Calculated properties

| Crystal | Space group | Case | Method | Remark | Result |
|---|---|---|---|---|---|
| Si2N2O | Cmc21 | B on Si's site next to O on N's site, charge -1, spin 1/2, about C1 symmetry, nucleus: O with 2 Si at 1.62 to 1.63 Å, part of the defect, 2.8 Å from the atom with the most spin | HSE06 | this charge is never the stable one | smallest-magnitude principal value of the ¹⁷O hyperfine tensor -0.15 MHz; intermediate-magnitude principal value of the ¹⁷O hyperfine tensor 0.47 MHz; largest-magnitude principal value of the ¹⁷O hyperfine tensor 0.55 MHz; core spin-polarisation contribution to A_iso(¹⁷O) 0.00 MHz |
| fluorinated monoclinic HfO2(-111) with 18.3 × 10¹⁴ F atoms/cm² | - | one impact of a neutral 25 eV Cl atom, incident along the normal, on a line that passes 1.14 Å from F 1.0 Å above the top and 1.30 Å from Hf 0.5 Å below the top, slab at 0 K, depths below the host's highest atom, negative above it | r2SCAN molecular dynamics | one trajectory, not a mean | substrate kinetic energy E_k at 35.4 fs 5.34 eV; substrate kinetic energy E_k at 41.6 fs 9.07 eV; substrate kinetic energy E_k at 74.3 fs 9.14 eV; substrate kinetic energy E_k at 106.4 fs 8.78 eV; substrate kinetic energy E_k at 152.2 fs 9.03 eV; substrate kinetic energy E_k at 211.3 fs 11.07 eV |
| bond scission in adsorbed CH3C(CH2)NH2 yielding CH2C(CH2)NH2* + H* on the Ni/Si termination of NiSi(010) (Miller indices for b < a < c) | - | - | harmonic transition-state theory on rev-vdW-DF2 | this method missed its lab check on barriers; a much lower path may exist | base-10 logarithm of the forward reaction rate constant in s⁻¹ at 200 °C -1.2; base-10 logarithm of the forward reaction rate constant in s⁻¹ at 300 °C 1.4; base-10 logarithm of the forward reaction rate constant in s⁻¹ at 400 °C 3.3; 300 °C reverse rate constant per site at unit coverages, log10(k/s⁻¹) 2.3; log10 γ at 300 °C, γ = reaction probability per gas-surface collision 0.0 |
| wet-etch step in which H3PO4 in water breaks the Mo-O bond of the MoO3 cluster model MoO2(OH)-OMoO2OH | - | 4 further explicit waters, etchant at 1 mol/L, a path on which the metal first binds the new group | r2SCAN-D4/SMD//B3LYP-D4 | this method missed its lab check; includes the metal's uptake of water; the metal may hold too few waters; forms with a further bridge, which can be much lower, were left out | ΔG of the product complex vs. separated reactants (25 °C) -12.1 kJ mol⁻¹ |
| silicon dangling bond bonded to three C with N substituted for the silicon atom, near the interface of SiO2 on 4H-SiC(11-20) | - | 0.8 Å into the 4H-SiC from interface 2 | r2SCAN | one site in one model; not checked against measurements | passivation reaction energy (negative if exothermic) exchanging atoms with N2 molecules and Si (Fermi level at mid-gap of 4H-SiC) 2.32 eV |
| reaction HI* → H* + I* on Al/Sc-terminated Al3Sc(111) precovered with 6.0 I per nm² | - | 1.16 nm² cell | harmonic transition-state theory on rev-vdW-DF2 | this method missed its lab check on clean surfaces' barriers | base-10 logarithm of the forward reaction rate constant in s⁻¹ at 200 °C 11.7; base-10 logarithm of the forward reaction rate constant in s⁻¹ at 300 °C 11.9; base-10 logarithm of the forward reaction rate constant in s⁻¹ at 400 °C 12.0; 300 °C reverse rate constant per site at unit coverages, log10(k/s⁻¹) 2.3; log10 of the reactive sticking coefficient at 300 °C, neglecting site blocking by the layer -0.9 |
| α-quartz SiO2(0001) with a geminal silanol density of 9.7 nm⁻² | - | gain peak (mostly the bend of OH bonded to Hf and Si) in the infrared difference spectrum (after less before, reacting groups only, field normal to the surface, 20 cm-1 line width) of the step O-H* + HfCl4 → O-HfCl3* + HCl, 1.4 nm² cell | r2SCAN+rVV10 | not checked against measurements; the product may have lower forms | increase in I_IR per cell, reported as one line of the same peak amplitude 53 km/mol |
| zincblende InP | F-43m | S-Mg pair (S_{P}–Mg_{In}), charge 0, atom: S with 1 Mg at 2.53 Å and 3 In at 2.62 Å, part of the defect | PBEsol ΔSCF on r2SCAN geometries | such values missed their lab check, which had only other elements; one k-point can split like atoms by about 0.3 eV | S 2p core-level binding energy shift relative to substitutional S on the P site in charge state +1 -0.31 eV |
| clean TiN(100) slab | - | surface Ti atom (bonded to 5 N, and to N of the adsorbate; 0.1 Å below the adsorbate-free surface's top heavy atom; one of 2 alike) beside the adsorbed product of the step Zr(NEtMe)4 → Zr(NEtMe)3* + NEtMe*, coverage 0.86 per nm² | r2SCAN ΔSCF on r2SCAN+rVV10 geometries | its lab check passed, but had no case like this; the product may have lower forms | Ti 2p3/2 chemical shift referenced to the substrate's own Ti 2p3/2 line -0.05 eV; Ti 2p3/2 BE shift from the substrate line (initial-state part only) -0.05 eV; final-state relaxation term in BE(Ti 2p3/2) − BE(substrate Ti 2p3/2) 0.00 eV |
| Ru(dmbd)(CO)2 adsorbed on Al/Ru-terminated RuAl(110) | - | dmbd: 2,3-dimethylbutadiene | r2SCAN+rVV10//rev-vdW-DF2 | the same calculation in rev-vdW-DF2 missed its lab check; the slab's lower magnetic state isn't used | formation energy ΔE_f with respect to solid ruthenium and gaseous CH4, H2O and H2 7.01 eV |
| 3C-GaP | - | H-Mg pair (H_{i}–Mg_{Ga}), charge 0, Cs symmetry | PBEsol at r2SCAN's lattice | the cell may be too small | defect bond length d_H-P from a single-k-point calculation in the 64-site supercell 1.445 angstrom; defect bond length d_Mg-H from a single-k-point calculation in the 64-site supercell 1.928 angstrom |
| HfZrO4 | P2_1 | interstitial Pt atom (Pt_{i}), an ordered alloy | G0W0 from r2SCAN + r2SCAN relaxation energies | a lower state may be missing; spin-orbit coupling matters here, and is left out; less sure for a partly filled d or f shell; the host's gap may be too narrow; the guest may have taken a host atom's site; not converged with the cell's size; not checked against measurements | (2-/0) transition level above the valence band 3.83 eV |
| hexagonal GaN | - | vacancy-Si pair (V_{Ga}–Si_{Ga}), charge -1, C1 symmetry, local vibrational mode: the 3rd highest of 6 found about its light atoms, mainly a stretch of N-Si | r2SCAN | the defect has a further local mode, which wasn't calculated; may lie within the host's longitudinal optical band | wave number within the harmonic approximation 750 1/cm |
| vitreous Zn2SiO4 | - | reaction Zn-O + H2 → Zn-H + H-O of one molecule with one Zn-O bond, at one 3.4 Å bond picked for a low transition state, with the attacked Zn bonded to 3 O, and the leaving O to 1 Si and 1 Zn at angles of 107° and 120° to the bond | PBE0-D3(BJ) on r2SCAN+rVV10 geometries | a learned potential made the glass; reducing the cations instead may be far more favourable; the attacked bond doesn't fully break | computed E_LUMO − E_HOMO at Γ for the TS cell 4.86 eV; computed band gap E_g of the simulation cell (Γ point, product) 4.86 eV |
| near-interface Ge dangling bond backed by three Ge, GeO2 on Ge(001) | - | 1.5 Å into the Ge from interface 2, total charge 0, reaction: Ge• + NH3 → Ge-NH2 + H | r2SCAN+rVV10 | one path at one site in one model; the bonds that change differ from those named; the released atom ends up bonded, not free; not checked against measurements | E_IS relative to neutral DB + NH3(g) -0.37 eV; E_TS − E(DB⁰) − E(NH3, gas) 0.99 eV |
| TiSi2 | Cmcm | Pt dopant on a Si site (Pt_{Si}), the lowest of the inequivalent sites, rich limits set by the pure elements or spontaneous vacancies, ignoring other compounds | PBEsol on r2SCAN geometries | not checked against measurements | heat of solution of bulk platinum at the Ti-rich limit -1.77 eV; heat of solution of bulk platinum at the Si-rich limit -0.76 eV |
| interstitial O near the interface of HfO2/SiO2 on Si(001) (model 2) | - | 3.2 Å into the amorphous HfO2 from interface 3, the second interface of SiO2 with HfO2, bonded to 1 Hf + 1 Si at charge -2 | HISS | one site in one model; shallow levels aren't counted; includes a wider rearrangement of the stack; the defect moves or rebonds away from this site | Fermi-level-independent charge state within the band gap of Si -2 e |
| anatase (TiO2) | - | Mg dopant on a Ti site (Mg_{Ti}), net spin 1 μB at charge -1 and 0 μB at charge -2 | HISS | one charge is never the lowest (negative U); the carrier changes its orbital on the way; such barriers missed their lab check, and real ones can be far lower | classical electron trapping barrier from configuration-coordinate potential energy curves, defect charge -1 before capture 0.21 eV; non-radiative electron-capture barrier by Marcus theory, starting from charge state -1 0.21 eV |
| Al | Fm-3m | nickel atoms randomly occupying aluminum lattice sites, 12.0 per 100 lattice sites, atoms at rest, averaged over directions | LDA + Kubo-Greenwood on PBEsol geometries | - | residual resistivity ρ_0 19.4 μΩ cm; ratio of residual resistivity ρ_0 to defect content 1.6 μΩ cm per % of sites |
| layered hexagonal phase of AlN containing strontium at 12.5% and tin at 12.5% of the cation sites, constrained to stay flat | - | stress-free, one quasi-random Al36Sr6Sn6N48 cell | r2SCAN+rVV10 | not checked against measurements | unit-cell dimension a 3.503 angstrom; unit-cell edge c 4.314 angstrom |
| the gas-phase ligand exchange SnCl2 + Al(C2H5)3 → Sn(C2H5)Cl + Al(C2H5)2Cl | - | - | PW6B95-D3(BJ)//ωB97X-D3(BJ) | not checked against measurements | singlet TS enthalpy at 298 K with respect to the isolated reactants (step 2 of 2) -73.7 kJ mol⁻¹ |
| cubic Y2O3 | - | Al dopant on an Y site (Al_{Y}), charge -1, spin 1/2, on the Y site with 6 O at a mean 2.28 Å, about C1 symmetry, nucleus: Al with 4 O at 1.85 to 1.89 Å, part of the defect, 3.64 Å from the atom with the most spin | DD-PBE0 on HSE06 geometries | the isotropic part lacks core polarization | isotropic component of the aluminum-27 hyperfine interaction 18.5 MHz; axial part b of the aluminum-27 hyperfine interaction (A∥ = A_iso + 2b) 0.53 MHz |
| Ru-for-Co substitution at the B20 CoSi(001)//O-terminated α-quartz SiO2(0001) coincidence interface | - | most stable site, one solute atom per 1.54 nm², matched at 8:7 surface cells, rotated by 0°, SiO2 strained by 2.9% and 1.8% | r2SCAN | an idealized interface, with no sites tried inside the SiO2; the partner has distorted; r2SCAN probably overstates its magnetism; the host has moments that may be an artifact; the interface was relaxed in a higher electronic state | r_min(Ru–Si) measured from the solute 2.43 angstrom; r_min(Ru–Co) measured from the solute 2.67 angstrom; QTAIM charge of the Ru solute -0.77 e; Hirshfeld-partitioned magnetic moment of solute Ru 0.02 μB; site volume of the Ru solute from Voronoi tessellation 12.2 Å3 |
| the gas-phase protolysis Si(CH3)(N(CH3)2)(NH2)2 + NH3 → Si(N(CH3)2)(NH2)3 + CH4 | - | - | transition-state theory with Eckart tunneling on ωB97M-V//ωB97X-D3(BJ) | this method missed its lab check on rates | log10 rate constant (cm3 molecule-1 s-1, 100 °C, high-P limit) -39.9; log10 rate constant (cm3 molecule-1 s-1, 200 °C, high-P limit) -34.5; log10 rate constant (cm3 molecule-1 s-1, 300 °C, high-P limit) -30.9; log10 rate constant (cm3 molecule-1 s-1, 400 °C, high-P limit) -28.4 |